{"formula": "Cd₂CuSc₃Si₂Zn", "sg": "Amm2", "xc": "WC", "remark": "doubtful: it includes the strain energy of another functional's geometry", "alloy formation enthalpy from the P-62m parent compounds Sc₃CuZn₃Si₂ and Sc₃CuCd₃Si₂ [meV per atom]": 3.542}